* Cr3Te2Se2 (C2/m), spins ferromagnetic: HSEsol calculated band gap 0.0 eV